First-principles data

We ran PBEsol on a neutral V_Ga center (next to 1 In, 1 Se and 2 Te) in a sheet of ordered In₀.₅Ga₀.₅Se₀.₇₅Te₀.₂₅ (supercell of 32 atoms) (remark: doubtful) and found that its electron work function is 5.74 eV.
We ran r2SCAN on the (100) surface of BaPdInSn₂ [I4mm] (9.7 Å thick) and found that its mean nearest-neighbour distance is 2.859 Å, its film thickness t from the outermost nuclear positions is 7.586 Å and its minimum interatomic distance is 2.603 Å.